anatase TiO2 in I41/amd, vanadium (V, which isn't a vacancy) on Ti's site, charge -1, spin 1, about C2v symmetry | HSE06 | spin population summed over all O atoms 0.08 electrons | spin population summed over all Ti atoms 0.12 electrons | spin population summed over all V atoms 1.80 electrons
cubic yttria in Ia3̄, No. 206, Si-vacancy pair (Si(Y)–V(O)), S = 1/2 center of charge 0 and roughly C1 symmetry, on the Y site coordinated by 6 O at 2.28 Å on average | r²SCAN on HSE06 geometries (remark: this charge is never the stable one) | spin population summed over all O atoms 0.29 electrons | spin population summed over all Si atoms 0.41 electrons | spin population summed over all Y atoms 0.30 electrons
tetragonal rutile stannic oxide, substitutional W on the Sn site (W(Sn)), charge +1, spin 1/2, about D2h symmetry | DD-PBE0 on HSE06 geometries (remark: sensitive to the k-mesh) | spin population summed over all O atoms 0.18 electrons | spin population summed over all Sn atoms 0.07 electrons | spin population summed over all W atoms 0.75 electrons
quartz (silicon dioxide) in P3₂21, No. 154, S-vacancy pair (S(O)–V(O)), spin-1/2 center with charge +1 and roughly C1 symmetry | HSE06 (remark: this charge is never the stable one) | spin population summed over all O atoms 0.20 electrons | spin population summed over all S atoms 0.10 electrons | spin population summed over all Si atoms 0.69 electrons
monoclinic ZrO2 in P21/c, Rh on Zr's site, charge +1, spin 1, about C1 symmetry | DD-PBE0 on HSE06 geometries | spin population summed over all O atoms 0.88 electrons | spin population summed over all Rh atoms 1.12 electrons | spin population summed over all Zr atoms 0.00 electrons